DFT results

compound, case, functional, remark, result
bare (0001)-oriented ruthenium surface, "surface Ru atom (bonded to 9 Ru, and to O and C of the adsorbate; level with the adsorbate-free surface's top heavy atom; one of 3 alike) beside intact adsorbed W(CO)6, surface coverage 0.99 nm⁻²", r2SCAN on r2SCAN+rVV10 geometries, "at best metastable, as a reacted form is lower", ground-state QTAIM charge of Ru 0.17 e; Bader charge of Ru with the core hole (hole charge included) -0.13 e; spread of the Ru 3d5/2 initial-state shifts across like atoms (highest minus lowest) 0.09 eV
clean RuAl(110), "surface Ru atom (bonded to 6 Al and 4 Ru, and to Si of the adsorbate; 0.1 Å above the adsorbate-free surface's top heavy atom; one of 2 alike) beside reacted SiCl2 (split into ClSi (on Al and Ru) and Cl (on Al and Ru)), surface coverage 1.00 nm⁻²", r2SCAN on r2SCAN+rVV10 geometries, other products may be lower, ground-state QTAIM charge of Ru -1.97 e; Bader charge of Ru with the core hole (hole charge included) -1.81 e